Calculated properties

When a neutral La vacancy (site 5 of 5) in La12In3Al in P4/mmm (32-atom cell) is calculated with BEEF-vdW, the density of states within about 0.4 eV of the Fermi energy is 1.370 states/eV per atom.
When a neutral vacancy on the carbon sublattice in Zr5C2N3 in I4/mmm (50 atoms/cell) is calculated with r2SCAN, the average nearest-neighbor outward relaxation at the defect site is 0.078 angstrom and the largest displacement magnitude among host-lattice atoms is 0.109 angstrom.
When a neutral Ge vacancy in V7Ge in I4/mmm (32-atom cell, Ge-rich) is calculated with LDA (remark: doubtful: it includes the strain energy of another functional's geometry), the energy of formation is 4.3 eV.
When NbSi7N8O4 in P1 (far configuration) is calculated with BEEF-vdW (remark: doubtful: it includes the strain energy of another functional's geometry), the defect–defect interaction energy (negative if attractive) is -0.431 eV.
We ran optB88-vdW on bismuth substituting for lead (site 1 of 4) in Pb4S3Te in Pm (site fraction 1/16) (remark: doubtful: it includes the strain energy of another functional's geometry) and found that its energy of substitution is 1.0 eV.
When a (11-20)-oriented YLaO2 surface in R-3m (d_slab = 13.4 Å) is calculated with PBEsol, the vacuum work function is 2.4 eV.
When a (001)-oriented SnZrMg surface in P4/nmm (d_slab = 7.8 Å) is calculated with LDA, the vacuum work function is 4.7 eV.
When Fe substituting for Si in α-quartz SiO2 in P3221 (1 in 9) is calculated with r2SCAN, the total magnetization of the cell is 4 μB and the maximum local spin moment is 3.106 μB.
When oxygen substituting for nitrogen (site 2 of 3) in VTi3CN3 in R3m (site fraction 1/12) is calculated with r2SCAN, the energy of substitution is -2.0 eV.
We ran PBEsol on a neutral H interstitial in Fr2MgH4 in I4/mmm (35-atom cell) and found that its total magnetization of the cell is 1 μB.
We ran r²SCAN+rVV10 on a neutral Sr vacancy in Sr2LaSbO6 in P21/c (40-atom cell) and found that its computed largest Eg near the Fermi energy is 4.496 eV and its computed energy gap between occupied and unoccupied states is 0.000 eV.
When NbMo5 in C2/m is calculated with PBEsol, the atomic volume is 16 Å³/atom.